Simulation summary

crystal, case, method, remark, result
RhCl(PF3)2* dissociation into RhCl(PF3)* and PF3* on Si-precovered Rh(111) (10.2 Si/nm²), 1.57 nm² cell, optB88-vdW//rev-vdW-DF2, "the same calculation in rev-vdW-DF2 missed its lab check on clean surfaces' barriers; the surface itself rearranges; only an estimate, as no saddle converged", energy of the activated complex relative to the reactant in the gas phase -3.32 eV
the reaction Ru(EtCp)(dmpd)* → Ru(cyclo[C(CHCH3)CHCHCHCH])(dmpd)* + H* on Ru(0001) precovered with 3.8 NH per nm², "1.59 nm² cell, dmpd: 2,4-dimethylpentadienyl", rev-vdW-DF2, this method missed its lab check on clean surfaces' barriers; any barrier to entering the layer is left out, energy of the activated complex relative to the reactant in the gas phase -0.32 eV
the reaction cyclo[CH(CH2CH3)CH2CH2CH2CH2CH2]* → cyclo[C(CH2CH3)CH2CH2CH2CH2CH2]* + H* on Mo(321), -, RPBE//rev-vdW-DF2, -, energy of the activated complex relative to the reactant in the gas phase 1.29 eV
O transfer to the surface (MoO2Cl2* → MoOCl2* + O*) on the Si-terminated (112) slab of tetragonal MoSi2 with a preadsorbed Cl layer of 8.1 atoms nm⁻², 1.24 nm² cell, r²SCAN+rVV10//rev-vdW-DF2, "the same calculation in rev-vdW-DF2 missed its lab check on clean surfaces' barriers; the layer has a lower arrangement that the search missed; the surface itself rearranges; the layer rearranges into a higher form than its reference, and a lower one may exist; may include a further rebuilding of the surface", "energy of the activated complex relative to the reactant in the gas phase -1.27 eV; change in apparent activation energy relative to the clean surface, both measured from the gas phase 1.80 eV"